Calculations on Ga1 In3 P1 Sb3 (Cm, No. 8) with PBE (remark: doubtful: it includes the strain energy of another functional's geometry) yield a mixing enthalpy with respect to Cm In₄PSb₃ and Cm Ga₄PSb₃ of 34.81 meV/atom.